Calculated properties

* a-Si₃N₄ with 4.3 NH₂/nm² and 4.3 NH/nm², etch step (*N)2(*NH)Si(NH2) + H2O(g) → (*N)2(*NH)Si(OH) + NH3(g) (H2O replacing NH2), reaction site: Si, initial bonds to N: 1.71, 1.71, 1.81 and 1.85 Å, bond broken: 1.71 Å, cell area: 1.16 nm²: r2SCAN+rVV10 (remark: not checked against measurements; a better way to the gas may need less; its edge-sharing tetrahedra may be unusually reactive; one patch of a glass that a learned potential made; one site of one small amorphous model; other bonds change too; the surface is metastable, as it has a lower form) E_des of the gaseous product 0.55 eV
* hydrogen-covered silicon (001)-2×1 surface with a single subsurface phosphorus atom immediately under the reacting site, reaction H* + H* → H2(g) (recombinative desorption) at the two atoms of one dimer (Si-H and Si-H), surface supercell of 2.36 nm²: HSE06-D3(BJ)//r2SCAN+rVV10 (remark: not checked against measurements) desorption energy of the volatile product 0.06 eV
* α-cristobalite SiO2(101) with 4.9 Si-H per nm², etch step (*O)3SiH + HF(g) + NH3(g) → (*O)2SiHF + *OH + NH3(g) (HF breaking the Si-O back bond, with NH3 as the proton's relay), in-plane cell area of 1.63 nm²: rev-vdW-DF2//r2SCAN+rVV10 (remark: not checked against measurements; a better way to the gas may need less) E_des of the gaseous product 0.60 eV
* m-HfO₂(1̄11) surface with mixed hydroxylation, 2.3 bridging and 2.3 terminal OH per nm², reaction O-H* + Hf(NEt2)4 → O-Hf(NEt2)3* + HNEt2 (first ligand exchange), surface supercell of 1.31 nm²: ωB97M-V//r2SCAN+rVV10 (remark: not checked against measurements; includes a rearrangement after desorption) desorption energy of the volatile product -0.41 eV
* 4H-SiC(0001), with one OH on each top Si atom, etch step (*C)3Si(OH) + HF(g) + H2O(g) → (*C)2SiF(OH) + *CH + H2O(g) (HF breaking the Si-C back bond, with H2O as the proton's relay), 0.98 nm² cell: rev-vdW-DF2//r2SCAN+rVV10 (remark: not checked against measurements; a better way to the gas may need less; on the hexagonally stacked one of this polytype's two terraces) E_des of the gaseous product 0.41 eV
* hydroxylated (0001) surface of α-Al₂O₃ with a bridging OH density of 15.3 nm⁻², reaction O-H* + Zr(NMe2)4 → O-Zr(NMe2)3* + HNMe2 (first ligand exchange), surface supercell of 1.37 nm²: r2SCAN+rVV10 (remark: not checked against measurements; includes a rearrangement after desorption) desorption energy of the volatile product -0.12 eV
* otherwise clean Si(001)-2×1, with one Ge atom in the nearest like top site that isn't bonded to the site, reaction H* + H* → H2(g) (recombinative desorption) at neighbouring atoms of two dimers in one row (Si-H and Si-H), 2.36 nm² cell: RPBE//r2SCAN+rVV10 (remark: not checked against measurements; a bare dimer is flat rather than buckled in some state; includes a rearrangement after desorption) desorption energy of the volatile product -0.56 eV
* Si(100)-(2×1), with one OH and one H on each dimer, and every OH on the same side of the row, etch step (*Si)2(*SiH)Si(OH) + H2O(g) + H2O(g) → (*Si)(*SiH)Si(OH)2 + *SiH + H2O(g) (H2O breaking the Si-Si back bond, with a second H2O as the proton's relay), 1.18 nm² cell: ωB97M-V//r2SCAN+rVV10 (remark: not checked against measurements; a better way to the gas may need less) energy to desorb the gaseous product 0.57 eV
* bare AlN(10-10), etch step *NH2 + *NH → *N + NH3(g) (NH3 forming from NH2 and a neighbouring NH; once the site has reacted with 3 HF), 0.93 nm² cell: r2SCAN+rVV10 (remark: not checked against measurements; a better way to the gas may need less) energy to desorb the gaseous product 2.13 eV
* amorphous InGaZnO4 with 6.9 OH per nm², reaction O-H* + O-BCl2* → (O)2BCl* + HCl (later ligand exchange; following O-H* + BCl3 → O-BCl2* + HCl; the grafted B is bonded to one O and one OH of the surface), 1.16 nm² cell: HSE06-D3(BJ)//r2SCAN+rVV10 (remark: not checked against measurements; one patch of a glass that a learned potential made) desorption energy of the volatile product 0.49 eV
* Ta(110) bearing 0.8 terrace Cl per nm², etch step *TaCl4 + *Cl → TaCl5(g) (the Ta is an adatom, and takes Cl from the terrace), cell area 1.23 nm²: r2SCAN+rVV10 (remark: not checked against measurements; its electronic state is in doubt) desorption energy of the gaseous product relative to its most stable adsorbed state found 5.72 eV
* hydroxylated monoclinic ZrO2(-111), with 2.3 terminal OH, 2.3 bridging OH and 2.3 H2O per nm², etch step *Zr + *OH + HF(g) → *Zr-F + H2O(g) (HF turning OH into H2O), 1.33 nm² cell: rev-vdW-DF2//r2SCAN+rVV10 (remark: not checked against measurements; a better way to the gas may need less) E_des of the gaseous product 1.05 eV